Simulation summary

According to LDA, GaAlB2N4 [P3m1, #156] has a density of states within about 0.2 eV of the Fermi level of 0.166 states/eV per atom.

According to r²SCAN, MgCdHg2Te4 [Pmm2, #25] (-0.75% strain applied along the [001] axis) has a volume of 35.0 Å³/atom.

According to GW (G0W0 from PBE), Sc2S2Se [I-4m2, #119] (at a pressure of 3 GPa) (remark: doubtful: the step to a band edge, which was taken from another method's bands, may not hold here) has a calculated band gap of 1.40 eV.

At the PET-MAD-S 1.6 (machine-learned potential) level, SnPbSi [Cm] (remark: without LO-TO splitting) shows a highest zone-center phonon frequency of 321 cm-1.

At the PBEsol level, a two-dimensional structure of Mg2H2O3 (strained +1.5% along both in-plane axes) shows a height between the outermost atoms of 6.409 Å, a shortest distance from O to its first shell of neighbours of 0.968 Å and a longest distance from O to its first shell of neighbours of 2.165 Å.

At the PET-OMAD-S (machine-learned potential) level, Be3La2P4 [P-6m2, #187] shows a shear modulus (Hill average) of 30.81 GPa, a Young's modulus (Hill average) of 78.79 GPa, an elastic constant C11 of 98.01 GPa, an elastic constant C12 of 33.25 GPa, an elastic constant C13 of 39.91 GPa and an elastic constant C33 of 114.2 GPa.

At the PBEsol level, CaHf2Pb2 [P4/nmm, #129] shows a density of 9.829 g/cm³, a mean distance to the nearest neighbour of 2.997 Å, a lattice constant a of 4.459 Å, a lattice constant c of 13.79 Å and a mean distance from the Hf site to its first shell of neighbours of 3.044 Å.

According to PBE, Hf3NbSe8 [Pm-3m, #221] (at a pressure of 4.5 GPa) has a volume of 22.1 Å³/atom.

According to LAK, Sb2OSe2 [P4/nmm] (-3% uniaxial strain along [100]) has a calculated band gap of 0.00 eV.

At the PBE+U level, Cs2Na3CoO4 [Ibam, #72] shows a lattice constant a of 5.668 Å, a lattice constant b of 11.19 Å and a lattice constant c of 12.25 Å.

At the r²SCAN level, Ti4VCN4 [Immm] (+1.6% biaxial strain in the (001) plane) shows a volume of 9.7 Å³/atom.

At the PBEsol level, HfRu [Pm-3m] (on the lattice of HfCo) shows a mean distance to the nearest neighbour of 2.689 Å and a mean distance from the Ru site to its 8 nearest neighbours of 2.689 Å.

At the PET-MAD-S 1.6 (machine-learned potential) level, Zr3Al3C5 [P6_3/mmc, #194] (+2% biaxial strain parallel to (0001), zero out-of-plane strain) shows an energy relative to the unstrained cell of 15.07 meV/atom and a mean in-plane stress, positive in tension of 9.455 GPa.

At the PET-OMAD-S (machine-learned potential) level, orthorhombic cesium lead tribromide shows a formation energy of -1.41 eV/atom.

According to PBE, L12 LuGa3 (+3% strain applied along the [111] axis) has a density of states within about 0.2 eV of the Fermi level of 0.383 states/eV per atom, a mean Fermi velocity of 7.767 10⁵ m/s, an energy relative to the unstrained cell of 5.882 meV/atom and a uniaxial stress, positive in tension of 2.896 GPa.

According to PBEsol, ordered CdSe0.5S0.5 [P-4m2, #115] (+1.5% biaxial strain parallel to (001), zero out-of-plane strain) (remark: without LO-TO splitting) has a highest zone-center phonon frequency of 238 cm-1.

According to PBEsol, Be2ZnCd3S6 [P1, #1] has a density of 4.297 g/cm³, a mean distance to the nearest neighbour of 2.224 Å, a lattice constant a of 6.616 Å, a lattice constant b of 6.621 Å, a lattice constant c of 6.657 Å and a mean distance from the S site to its first shell of neighbours of 2.333 Å.

At the PBE+U level, Fe3V2CrO8 [R-3m, #166] shows a lattice constant a of 6.041 Å and a lattice constant c of 15.04 Å.

According to PBE, PtFe5 [P-3m1] has a density of states within about 0.2 eV of the Fermi level of 0.992 states/eV per atom, a spin polarisation near the Fermi level of -51.45 % and a largest spin moment on one atom of 2.791 μB.

According to PBE, Pt2Ru2GeSi3 [Pm, #6] ((001) in-plane biaxial strain of +1.5%) has an energy relative to the unstrained cell of 5.832 meV/atom and a mean in-plane stress, positive in tension of 4.195 GPa.

According to PET-OMAD-S (machine-learned potential), HfWCN [P3m1, #156] has a bulk modulus of 286 GPa.

At the PBE level, IrCo [R-3m] (-2.25% biaxial strain in the (0001) plane) (remark: not the ground state) shows a strain normal to the (0001) plane of 1.112 %.

According to r²SCAN, Si2CO6 [C2, #5] (-1% strain applied along the [010] axis) has a calculated band gap of 6.85 eV.

At the PET-OMAD-S (machine-learned potential) level, NbMoSi4 [Cmme] shows a bulk modulus of 178 GPa.

According to PBE, NbMn2 [P63/mmc] (-1.5% uniaxial strain along [11-20], other dimensions held) has a density of states within about 0.4 eV of the Fermi level of 1.456 states/eV per atom, a spin polarisation near the Fermi level of 0.14 %, a largest spin moment on one atom of 0.419 μB, an energy relative to the unstrained cell of 3.262 meV/atom and a uniaxial stress, positive in tension of -5.166 GPa.

At the PBEsol level, Hf4Co7Ge6 [Im-3m, #229] (remark: doubtful: the average over energy may be far from the value at the Fermi level itself, and can even change the other way) shows a density of states within about 0.4 eV of the Fermi level of 0.449 states/eV per atom.

According to PBE, VSnS4 [Cmmm, #65] (at a pressure of 3 GPa) has a density of states within about 0.2 eV of the Fermi level of 0.325 states/eV per atom, a spin polarisation near the Fermi level of 64.05 % and a largest spin moment on one atom of 1.464 μB.

According to HSE03, Ge2N2O [Cmc2_1, #36] ((001) in-plane biaxial strain of +3%) has a calculated smallest direct gap of 3.305 eV.

At the r²SCAN level, NaBiPb2O6 [P4mm] shows a formation energy of -1.12 eV/atom.

According to PBE, Ge3Si [P-4m2] (+1.5% uniaxial strain along [100], other dimensions held) has an energy relative to the unstrained cell of 2.265 meV/atom and a uniaxial stress, positive in tension of 2.051 GPa.

At the PBEsol level, ZrNbGe2 [Immm, #71] shows a formation energy of -0.48 eV/atom.

At the MACE-MPA-0 (machine-learned potential) level, La2ScAlO6 [P2_1/c, #14] shows a bulk modulus of 173 GPa.